D022-TiGa3 by r2SCAN + Boltzmann transport (remark: this method missed its lab check) → phonon-limited resistivity at 295 K (along a) 11.4 μΩ cm, phonon-limited resistivity at 295 K (along c) 12.7 μΩ cm, phonon-limited resistivity at 295 K (averaged over directions) 11.8 μΩ cm
intermetallic Li2CuSn (F-43m, No. 216) by PBEsol + Boltzmann transport with electron-phonon scattering (remark: the same calculation in r2SCAN missed its lab check) → phonon-limited resistivity at 295 K 6.93 μΩ cm, electron mean free path at 295 K, as ρλ over the phonon-limited resistivity 15.8 nm
IrTe2 (P-3m1) by r2SCAN + Boltzmann transport with electron-phonon scattering (remark: this method missed its lab check; without dispersion, so weakly bound layers or chains may lie too far apart) → phonon-limited resistivity at 295 K (along a) 38.7 μΩ cm, phonon-limited resistivity at 295 K (along c) 80.7 μΩ cm, phonon-limited resistivity at 295 K (from the conductivity's mean over directions) 46.8 μΩ cm, electron mean free path at 295 K, as ρλ over the phonon-limited resistivity 2.99 nm
lithium silver germanide (LiAg2Ge) (Fm-3m, No. 225) by r2SCAN + Boltzmann transport with electron-phonon scattering (remark: this method missed its lab check; the phonons aren't converged) → phonon-limited resistivity at 295 K 13.3 μΩ cm, electron mean free path at 295 K, as ρλ over the phonon-limited resistivity 8.86 nm
intermetallic Li2IrIn (F-43m, No. 216) by PBEsol + Boltzmann transport with electron-phonon scattering (remark: the same calculation in r2SCAN missed its lab check) → phonon-limited resistivity at 295 K 7.39 μΩ cm, electron mean free path at 295 K, as ρλ over the phonon-limited resistivity 15.3 nm
intermetallic ZrIr (Cmcm, No. 63) by r2SCAN + SOC + Boltzmann transport (remark: the same calculation in r2SCAN missed its lab check) → phonon-limited resistivity at 295 K (along a) 8.56 μΩ cm, phonon-limited resistivity at 295 K (along b) 55.6 μΩ cm, phonon-limited resistivity at 295 K (along c) 18.6 μΩ cm, phonon-limited resistivity at 295 K (averaged over directions) 15.9 μΩ cm
intermetallic AuAl (P21/m, No. 11), cell setting with b < a < c by r2SCAN + Boltzmann transport with electron-phonon scattering (remark: this method missed its lab check) → phonon-limited resistivity at 295 K (from the conductivity's mean over directions) 12.1 μΩ cm, electron mean free path at 295 K, as ρλ over the phonon-limited resistivity 11.0 nm